Calculated properties

DFT-HSE06 predicts that NbW2S4Se2 (P-3m1, no. 164) has a near-Fermi-level density of states (DOS, window half-width ≈ 0.2 eV) of 0.326 states/eV per atom.

DFT-PBEsol gives Hf2Nb2WC5 (R-3m, no. 166) a V/N of 11.3 Å³ per atom.

DFT-r2SCAN gives Zr5N4 (R-3m, no. 166) (at 15 GPa) a near-Fermi-level density of states (DOS, window half-width ≈ 0.2 eV) of 0.408 states/eV per atom.

r2SCAN+D3(BJ) predicts that CS2 (P42/mnm) (+2.25% biaxial strain in the (001) plane) has a lowest zone-center optical phonon frequency (negative if imaginary) of 50.80 cm⁻¹.

DFT-PBEsol gives NpAsS (P4/nmm, no. 129) (+1.5% biaxial strain in the (001) plane, other dimensions held) a near-Fermi-level density of states (DOS, window half-width ≈ 0.2 eV) of 1.847 states/eV per atom, a degree of spin polarisation around E_F of 86.28 %, a largest single-site spin moment (m_max) of 3.574 μ_B, a strain energy E_s of 7.546 meV atom⁻¹ and an average in-plane stress (tensile positive) of 4.094 GPa.

DFT-r2SCAN gives Ca3MgGe6 (Pm) a ρ_calc of 3.632 g cm⁻³, a mean nearest-neighbour (NN) spacing of 2.636 Å, an a-axis length of 6.719 Å, a unit-cell edge length b of 4.299 Å, a c-axis length of 9.187 Å and a β (conventional cell) of 91.19 °.

DFT-HSE06 predicts that Ca4BiTe2Br (P2, no. 3) has a formation enthalpy of -1.63 eV atom⁻¹.

DFT-r2SCAN predicts that CuAgSb2O4 (P1, no. 1) (remark: doubtful) has a harmonic mean of the directional hole effective masses of 3.616 m0.